DFT (r2SCAN) gives an O atom (bonded to 1 Ga and 3 Zn; 3.84 Å from the defect) at interstitial H (charge -1; as H on metal; nearest metals In at 1.8 Å, Zn at 2.0 Å, Zn at 2.5 Å, Ga at 3.2 Å and Zn at 3.2 Å) in a-InGaZnO4 (cooling rate 270 K/ps) (remark: not checked against measurements; a learned potential made the glass; usually not the lowest form at this charge; includes a lasting rearrangement of the glass; without the cell's charged background, about 0.2 eV higher per unit of positive charge; with the core hole its sign may differ) an initial-state O 1s binding-energy shift (relative to its element's mean in the defect-free film) of -0.48 eV and an initial-state O 1s binding-energy shift (relative to the same atom without the defect) of -0.46 eV.